PBEsol gives Si: silicon with 2 O and 2 P added, and 2 Si removed, in charge state +1, structure 3d29d4 an energy referenced to the starting point of -2.24 eV.
RPBE gives InPd2Y2(001) (space group P4/mbm, No. 127) a DFT-RPBE energy of side-by-side CH4 dissociation products of -0.13 eV.
In experiments on Sm2O3 (C2/m), the density is 7.43 g/cm³ (monoclinic). r²SCAN predicts that Sm2O3 (space group C2/m, No. 12) has a ρ_calc of 7.72 g/cm3 and a decomposition energy (negative if stable) of 14 meV/atom.
r2SCAN+rVV10 predicts that PdCs2Cl4(101) (space group I4/mmm, No. 139) has an IP of 5.69 eV.
GGA-PBE predicts that AlKSi (space group P4/nmm, No. 129) has a formation energy from the elements of -0.10 eV per atom.
r2SCAN+rVV10 predicts that HgCaO2 (space group R-3m, No. 166) has a hole effective mass in the heaviest direction of 2.33 m₀, a VB1–VB2 splitting at the VBM of 0.00 eV, a closest approach in energy of the next band to the lowest conduction band in the vicinity of the CBM of 2.27 eV, a closest approach in energy of the top valence band to the next lower band around the VBM of 0.00 eV, an energy separation between the CBM and the opposite-spin conduction band edge of 0.00 eV and an energy separation between the VBM and the opposite-spin valence band edge of 0.00 eV.
HSE06, with the vacuum from r2SCAN+rVV10 gives UO6S(001) (space group P-1, No. 2) an ionization potential from the HSE06 hybrid functional of 10.07 eV and an EA (HSE06, most stable surface) of 5.72 eV.
r2SCAN+rVV10 gives InMgLiF6 (space group P321, No. 150) a ρ_calc of 4.22 g/cm3, a decomposition energy (negative if stable) of 31 meV/atom and an atomization energy per atom of 4.52 eV per atom.
the study of a defect (r2SCAN, against HSE06's band edges) predicts that the H interstitial in CuAcSe2 (space group Pnma, No. 62) has an E_f(defect) at EF = (EV + EC)/2 for the most favorable chemical potentials of 1.68 eV.
r²SCAN predicts that Al9CuCa (space group P4/nmm, No. 129) (spin-paired calculation) has a ρ_calc of 3.03 g/cm3, an atomization energy per atom of 3.55 eV per atom and a DOS at EF of 0.392 per eV per atom.
r²SCAN gives RbY(SO4)2 (space group P-3m1) a computed VBM–CBM gap of 5.87 eV.
PET-OMat, on slabs that it relaxed and DFT didn't predicts that scheelite-type WBaO4 has an average surface energy of the equilibrium crystal shape from slabs relaxed only with a machine-learning potential of 0.39 J/m², an area fraction of the dominant facet family in the Wulff shape (slabs relaxed by MLIP only) of 40 %, an equilibrium crystal shape (ECS) flatness with MLFF-only slab relaxation of 1.26, an elongation of the equilibrium crystal habit, based on surface slabs optimised with a machine-learned potential alone of 1 and a sphericity of the equilibrium crystal shape (MLIP-only slab relaxation) of 0.92.
PBE electron-phonon scattering with PBE bands corrected to HSE06, in an energy-diffusion equation predicts that a wurtzite (2H) BAs layer 20 µm thick with a dopant density of 3.7 × 10^15 cm^-3 has an electron drift speed at breakdown of 0.937 10⁷ cm/s.
r²SCAN predicts that BiY2O2 (space group I4/mmm, No. 139) has a magnetization M of 0.00 Bohr magnetons per atom.
GGA-PBE predicts that Lu2C (space group R-3m, No. 166) has a computed VBM–CBM gap of 0.00 eV.
rev-vdW-DF2 predicts that Zn2P2S6 (space group C2/m, No. 12) has a magnetization M of 0.00 Bohr magnetons per atom.
r2SCAN+rVV10 predicts that Be4LaKN4 (space group P4/nbm, No. 125) has a formation energy from the elements of -1.21 eV per atom.
r2SCAN+rVV10 predicts that the (0001) surface of RhTeCl (space group P-3m1) has a surface energy per unit area of 0.13 J/m².
PET-MAD (on structures that it relaxed, not DFT) predicts that Os3LuB2(10-10) (space group P6/mmm, No. 191) has an energy barrier for dissociating gaseous N2 on the surface from a machine learning force field (MLFF), with structures optimised by the same model of 0.00 eV and a MLIP activation barrier Ea for dissociation of adsorbed N2 at MLIP-optimized geometries of 0.88 eV.
r2SCAN+rVV10 gives Bi2La(100) (space group I4/mmm, No. 139) a WF of 3.53 eV.
r²SCAN gives GaAs: the GaAs(110) surface with 1 O, 1 S and 2 H added, structure 1f8210 an energy referenced to the starting point of -2.07 eV.
r²SCAN gives Pt2ZrP2 (space group P-3m1, No. 164) a volume of 16.6 Å3/atom.
r²SCAN gives BiCd2O6P (space group P212121, No. 19) a ρ_calc of 6.57 g/cm3, a decomposition energy (negative if stable) of -17 meV/atom and an atomization energy per atom of 4.28 eV per atom.
r²SCAN gives Be4P6N12S(110) (space group I-43m, No. 217) (remark: may be polar) a surface energy per unit area of 2.04 J/m².